A surface Al atom (bonded to 4 O, and to Cl of the adsorbate; 1.0 Å below the adsorbate-free surface's top heavy atom) beside intact adsorbed TiCl4 on bare a-Al2O3 surface (coverage 0.90 per nm²) was studied in PBEsol ΔSCF on r²SCAN+rVV10 geometries (remark: its lab check passed, but had no case like this; one small patch, and a learned potential made the glass; its calibration, in a metal, may not carry over; at best metastable, as a reacted form is lower), where its core-level Al 2p3/2 binding energy (from the vacuum level of the adsorbate-free surface, calibrated to one measured line) equals 80.26 eV.